YCuAg intermetallic (C2/m)
functional: HSEsol
calculated E_gap: 0.00 eV